First-principles data

compound & space group & system & functional & remark & result \\
\hline
Ga2Al2GeO8 & C2/m & - & GGA-PBE & - & electron effective mass 0.34 m₀ \\
Cd6ZnHgSe8 & P1 & - & PET-OMat-S (machine-learned potential) & - & G_Hill 16.14 GPa; VRH-averaged elastic modulus E 43.29 GPa; maximum zone-centre phonon frequency ω_max of the modelled cell 188.8 cm-1; mixing energy relative to Cd3ZnSe4 and Cd3HgSe4 in the Pc structure -0.355 meV atom⁻¹; Poisson's ratio (Hill) 0.341; aggregate compressional wave velocity V_P 3.461 km/s \\
KLuS2 (potassium lutetium sulfide) & R-3m & (11-20) face, t_film = 8.0 Å & HSE06@PBE & - & conduction band minimum below the vacuum level 1.8 eV \\
TiVO4 & Cmmm & (100) face, t_film = 12.9 Å & GGA-PBE & - & net magnetic moment μ 0.2 μB/atom \\
PbGeSi6C6Sn2 & Pm & - & PET-OMAD-S (machine-learned potential) & - & bulk modulus B 97 GPa \\
Ga5InAs6 & P3m1 & neutral point defect Li_i, 36-atom host supercell, chemical potentials taken from the elemental phases & r²SCAN & doubtful & defect formation energy 0.3 eV \\
MgLaHg2 & Fm-3m & (110) face, t_film = 5.3 Å & PET-MAD-S 1.6 (machine-learned potential) & - & surface energy σ 0.8 J m-2 \\
ordered Zn0.25Cd0.75Te & P-43m & - & DFT-LDA & - & average volume per atom 32 A^3/atom \\
Ta4AlC3 & P6_3/mmc & point defect Hg_Al, 25% Hg substitution & r²SCAN & - & lattice parameter along the a axis 3.131 Å; c lattice constant 24.30 Å; average nearest-neighbor distance at the 12-coordinate dopant site 3.079 Å; atomic volume change ΔΩ/Ω_0 0.993 % \\
MgSnSSe & R3m & - & MACE-MPA-0 (machine-learned potential) & - & E_form -0.8 eV per atom \\
chalcopyrite BeSnAs2 & - & (110) face, t_film = 4.0 Å & r2SCAN+rVV10 & - & IP 5.4 eV \\
In5GaSe6 & Cm & - & SevenNet-l3i5+D3(BJ) (machine-learned potential) & - & lowest zone-center optical phonon frequency (negative if imaginary) 30.28 cm-1 \\